{"compound": "C₁₃H₁₁BrN₂O", "space_group": "P1̄", "method": "r²SCAN+rVV10", "elastic constant (C45) [GPa]": -0.3, "elastic constant (C46) [GPa]": 0.1, "elastic constant (C56) [GPa]": -0.1}
{"compound": "AgVP₂Se₆", "space_group": "P1", "method": "r²SCAN+rVV10", "electron mass within layers [m_e]": 8.0, "electron density of states mass [m_e]": 5.8, "effective density of conduction states at 300 K [per cm³]": 3.5e+20, "distance to the next conduction band of its spin [eV]": 0.64, "distance to the conduction bottom of the other spin [eV]": 1.01, "hole mass [m_e]": 1.2}
{"compound": "FeAl2Br8", "space_group": "C2/m", "method": "r²SCAN+U+rVV10", "calculated band gap [eV]": 3.22}
{"compound": "CuP₃O₉", "space_group": "Cc", "method": "r²SCAN", "Curie Weiss temperature [K]": 26}
{"compound": "AuTa2S6", "space_group": "C2/m", "method": "r²SCAN+rVV10", "elastic constant (C44) [GPa]": 28.0, "elastic constant (C55) [GPa]": 16.7, "elastic constant (C66) [GPa]": 9.7, "elastic constant (C15) [GPa]": 5.1, "elastic constant (C25) [GPa]": 2.8, "elastic constant (C35) [GPa]": 19.6}
{"compound": "Mg₇Zn", "space_group": "I4/mmm", "method": "r²SCAN", "permittivity at 633 nm (ε1)": -32, "permittivity at 633 nm (ε2)": 9.5}
{"compound": "La₅Ga₂Sn", "space_group": "I4/mcm", "method": "r²SCAN", "field gradient Vzz (Ga) [×10²¹ V/m²]": 4.59, "field gradient's asymmetry (Ga)": 0.71, "quadrupole coupling size (Ga) [MHz]": 19.0, "highest NQR line (Ga) [MHz]": 10.3, "field gradient Vzz (Sn) [×10²¹ V/m²]": -3.42, "field gradient's asymmetry (Sn)": 0.00}
{"compound": "SrPdO₃", "space_group": "C222₁", "method": "r²SCAN", "mean Bader basin volume (Sr) [Å³]": 16.3, "mean Bader basin volume (Pd) [Å³]": 10.9, "mean Bader basin volume (O) [Å³]": 12.6}
{"compound": "SrAg₂In", "space_group": "P6₃/mmc", "method": "r²SCAN", "elastic constant (C11) [GPa]": 99.5, "elastic constant (C12) [GPa]": 41.8, "elastic constant (C13) [GPa]": 21.7, "elastic constant (C33) [GPa]": 32.8, "elastic constant (C44) [GPa]": 15.9}
{"compound": "Cs3UPu2Se6", "space_group": "C2/m", "method": "r²SCAN+rVV10", "site moments (U) [μB]": 2.55, "site moments (Pu) [μB]": 4.92}
{"compound": "C4H8BNaO4", "space_group": "C2/c", "method": "GW (G0W0@r²SCAN)", "calculated least direct gap [eV]": 8.25, "quasiparticle weight at valence top": 0.83, "quasiparticle weight at conduction bottom": 0.88}
{"compound": "Pd₄CuAs₂", "space_group": "P4/mmm", "method": "r²SCAN", "resistivity times mean free path along worst axis [×10⁻¹⁶ Ω m²]": 10.2}